Computed values

optB86b-vdW on r2SCAN geometries predicts that Ca on Ta's site in TaSi2 (P6222) (remark: not checked against measurements) has a Ca impurity formation energy, referenced to bulk Ca and bulk Ta of 2.38 eV.